First-principles data

| Formula | Space group | Case | Method | Remark | Result |
|---|---|---|---|---|---|
| tetragonal (P42/nmc) ZrO2:Ba with Ba at a cation-site fraction of 3.12% and compensating V_O at an O-site fraction of 1.56% | - | stress-free, one quasi-random Zr31BaO63 cell | HSE06 on r2SCAN+rVV10 geometries | the same calculation in r2SCAN+rVV10 missed its lab check | E − E_Pca2_1 29.1 meV per formula unit |
| perovskite SrTiO3:Y,Al (1 Y_Sr + 1 Al_Ti per 8 f.u.) | - | one quasi-random cell, stress-free, space group P1 | r2SCAN+rVV10 | not checked against measurements | ⟨Al–X⟩ bond length 1.925 angstrom; minimum first-shell bond length R_min of Al 1.916 angstrom; Al-site ECoN 6; largest Al displacement magnitude u_max from ideal positions 0.04 angstrom; largest O displacement magnitude u_max from ideal positions 0.47 angstrom |
| atomic F adsorbed on Si(100)-(2×1), with one F on each dimer atom | - | coverage 0.85 per nm² | r2SCAN+rVV10 | a bond of the surface opens | vacuum energy level shift on adsorption -0.11 eV; unsigned net spin moment of the adsorbate by Hirshfeld population analysis 0.03 μ_B |
| Al8Mo3 | C2/m, monoclinic | stoichiometric crystal, cell with β = 101° | PBEsol + transition-state theory with r2SCAN vibrations | the same calculation in r2SCAN missed its lab check on diffusion in compounds; a lower path may exist | Arrhenius activation energy of the b-axis net-transport diffusion coefficient (not the tracer one) of Mo at 300 °C 4.44 eV; log10 of the mass-transport (non-tracer) diffusion coefficient of Mo along the b axis in cm²/s at 100 °C -60.8; log10 of the mass-transport (non-tracer) diffusion coefficient of Mo along the b axis in cm²/s at 300 °C -39.9; log10 of the mass-transport (non-tracer) diffusion coefficient of Mo along the b axis in cm²/s at 400 °C -34.1 |
| indium gallium zinc oxide | P2/m, monoclinic | pair made of an O interstitial and Al incorporated on the Ga sublattice (O(i)–Al(Ga)), Ga and Zn ordered in rows, charge 0, Cs symmetry, atom: the defect's Al, with 5 O as neighbours | r2SCAN | - | largest wavenumber from the one-atom partial Hessian (rest of the lattice frozen) 498 cm⁻¹; single-atom vibrational frequency along the axis of intermediate stiffness with all other atoms frozen 478 cm⁻¹; lowest vibrational wavenumber from the single-atom partial Hessian (all other atoms frozen) 459 cm⁻¹ |
| one Co dopant at a first-layer Ir lattice site of the Ir(111) slab | - | - | BEEF-vdW on rescaled rev-vdW-DF2 geometries | the same calculation in rev-vdW-DF2 missed its lab check on pure metals | E_sub (Co replacing Ir, vs. solid Ir and FM solid Co) 0.16 eV; segregation energy relative to the equivalent site 4.4 Å below the surface (negative if this site is favored) -0.04 eV |
| reaction Ru(acac)3* → Ru(acac)2* + acac* on Ru/Si-terminated CsCl-type RuSi(110) | - | acac: acetylacetonate | r2SCAN+rVV10//rev-vdW-DF2 | this method puts whole depositions too far uphill | surface reaction energy ΔE, each adsorbate in its own cell -1.52 eV |
| Cu (111), bare | - | reaction HfCp(NMe2)3 → C11H22HfN3* + H* (by C-H scission; HfCp(NMe2)3 = (cyclopentadienyl)tris(dimethylamido)hafnium) at a full inhibitor layer of pivalic acid (bound by tBuCOOH → C5H9O2* + ½ H2; 3.4 per nm²), less one molecule per cell,, 1.48 nm² cell, gas at 10 Pa | transition-state theory on rev-vdW-DF2//r2SCAN+rVV10 | not checked against measurements; an unconfirmed saddle; assumes that the H is carried off; the inhibitors move aside, over an unknown barrier; with estimated vibrations | log10 of the net rate per site in s⁻¹ at 150 °C, ignoring competing reactions -10.3; log10 of the net rate per site in s⁻¹ at 250 °C, ignoring competing reactions -8.8; log10 of the net rate per site in s⁻¹ at 350 °C, ignoring competing reactions -7.8 |
| molybdenum | Im-3m, cubic | substitutional Hf (Hf(Mo)) | PBEsol | this method missed its lab check | one third of the trace of the isotropic elastic dipole tensor, Tr(P)/3 (positive if the defect expands the lattice) 6.8 eV |
| CCCO(a) → C2(a) + CO(a) on the rhodium (211) surface | - | - | harmonic transition-state theory on RPBE//rev-vdW-DF2 | - | log10 kf(200 °C) in s⁻¹ 8.1; log10 kf(300 °C) in s⁻¹ 9.0; log10 kf(400 °C) in s⁻¹ 9.7; lg(k_rev/s⁻¹) at 300 °C, site-normalised, unit coverages 2.2 |
| reaction HfO(g) + e⁻ → Hf⁺(g) + O⁻(g) + e⁻ | - | - | CCSD(T)//ωB97X-D3(BJ) | not checked against measurements; includes a large, rough spin-orbit shift; an atom's spin-orbit lowering may be too small | thermodynamic energy threshold E_thr at 0 K 13.48 eV |
| interstitial N at the coherent interface of C54 TiSi2(001) with O-terminated α-quartz SiO2(0001) | - | one solute atom per 0.59 nm², matched at 1:1 surface cells, rotated by 0.1°, SiO2 strained by -2.9% and -3.4%, with a the shortest axis and c the longest | PBEsol | the same calculation in r2SCAN missed its lab check; an idealized interface, with no sites tried inside the SiO2; the conductor would break within itself first; the fracture surfaces are metastable; the bare oxygen-rich face may have a lower form | Rice-Wang change in work of separation per solute atom, solute on the TiSi2 fracture surface (negative if embrittling) -0.10 eV |
| gas-phase dissociative electron attachment e⁻ + Si(allyl)H3 → Si(allyl)H2⁻ (rearranged) + H | - | - | r2SCAN-D4//ωB97X-D3(BJ) | not checked against measurements | thermodynamic energy threshold E_thr at 0 K 2.41 eV |
| pair of neutral N and W atoms in vacuum | - | lowest electronic state found, spin-unrestricted | scalar-relativistic r2SCAN | - | net number of unpaired electrons at 0.5 Å 1; net number of unpaired electrons at 0.6 Å 1; net number of unpaired electrons at 0.7 Å 1; net number of unpaired electrons at 0.8 Å 1; net number of unpaired electrons at 0.9 Å 3; net number of unpaired electrons at 1 Å 3 |
| formation of CCH2CHC* and CCHCHC* from CCHCH2CCCHCHC* on ruthenium (0001) precovered with CN at an areal density of 2.0 × 10¹⁴ cm⁻² | - | 1.02 nm² cell | r2SCAN+rVV10//rev-vdW-DF2 | not checked against measurements; close to its periodic image, so may depend on the cell's size | surface reaction energy ΔE, each adsorbate in its own cell -0.54 eV |
| sublimation Rh2(C5HF6N2)4(MeCN)2(s) → Rh2(C5HF6N2)4(MeCN)2(g) (C5HF6N2 has SMILES FC(F)(F)c1cc(C(F)(F)F)[n-]n1) | - | molecular crystal, space group P-1, 1 formula unit per primitive cell | r2SCAN+rVV10//rev-vdW-DF2 | the same calculation in rev-vdW-DF2 missed its lab check on differences between like compounds | magnitude of the static lattice energy (vibrations neglected) 195.8 kJ mol⁻¹; approximate solid-to-gas enthalpy change at 298 K (static energy change − 2RT) 190.9 kJ mol⁻¹ |
| gaseous SbFBr⁻ | - | singlet, anion of: bromofluoroantimony | ωB97X-D3(BJ) | a ground state's spin is unsure | Hirshfeld partial charge on antimony -0.27 e; Hirshfeld partial charge on fluorine -0.35 e; Hirshfeld partial charge on bromine -0.38 e |
| hexagonal gallium mononitride | - | Sb incorporated on the N sublattice (Sb(N)), in its lowest form at each charge | DD-r2SCAN | not checked against measurements | (0/+) defect level above the top of the valence band 1.24 eV; pressure coefficient of ε(+1/0) − EV 5 meV/GPa; d(EC − ET)/dp, +1/0 level 33 meV/GPa |
| the gas-phase ion-pair formation e⁻ + HfCl3(OEt) → HfCl3⁻ + OEt⁺ (rearranged) + e⁻ | - | - | r2SCAN-D4//ωB97X-D3(BJ) | not checked against measurements | thermodynamic energy threshold E_thr at 0 K 10.52 eV |
| gaseous Ta(NMe2)2 | - | - | PBE0-D3(BJ) | - | central-atom-to-ligand Ta-N distance 1.929 angstrom; central Ta atomic charge from intrinsic atomic orbitals 0.42 e; net Bader charge on the Ta center 1.07 e |
| wurtzite-structure Al0.67Sc0.33N with 6.25% anion-site occupancy by oxygen and 2.08% charge-compensating metal-site vacancies | - | stress-free, one quasi-random Al31Sc16N45O3 cell, single domain | r2SCAN+rVV10 | this method missed its lab check | piezoelectric charge constant d33 20.5 pm/V; piezoelectric charge constant d31 -7.2 pm/V; piezoelectric charge constant d15 -2.5 pm/V; thin-film piezoelectric coefficient d33,f along c, substrate-clamped 11.65 pm/V |
| hydroxylated monoclinic HfO2(-111), with 2.3 terminal OH and 2.3 bridging OH per nm² | - | reaction O-H* + AlCl3 → O-AlCl2* + HCl (first ligand exchange), 1.31 nm² cell | RPBE//r2SCAN+rVV10 | r2SCAN+rVV10 missed its lab check on barriers; other bonds change too; the saddle covers only part of the step; the saddle may be that of another motion | activation barrier (from the start of the path) 0.02 eV; ΔE‡ relative to separated reactants -0.55 eV; overall energy barrier including desorption (largest rise from any state to a subsequent one) 0.84 eV |
| cobalt disilicide | - | B step (close-packed, with a triangular microfacet) on the (111) surface, fluorite structure, unreconstructed, terrace ending in a whole Si-Co-Si layer, one layer high, from the vicinal (110) surface with terraces 4.3 Å wide, second lowest-energy edge termination in PBEsol at midway chemical potentials, whose least coordinated atom is Si with 3 neighbours, with 1 more Si atom per period than the crystal and its terraces would have | PBEsol | the same calculation in r2SCAN+rVV10 missed its lab check | step formation energy per period at chemical potentials midway between the elemental limits 1442 meV; step energy per unit length at chemical potentials midway between the pure-element limits 383.9 meV/Å; ledge energy per edge period in equilibrium with a pure cobalt reservoir 1880 meV; ledge energy per edge period in equilibrium with a pure silicon reservoir 1005 meV |
| In-Zn-O in the amorphous phase (In:Zn at. ratio 1:2) | - | Zn atom (bonded to 4 O; 2.18 Å from the defect) at an O vacancy (charge +2; the missing O was bonded to 3 In and 2 Zn; nearest metals Zn at 2.2 Å, In at 2.4 Å, In at 2.4 Å, Zn at 2.4 Å and In at 2.6 Å) | LAK on r2SCAN geometries | such values missed their lab check; a learned potential made the glass | QCC C_Q for Zn-67 -12.8 MHz |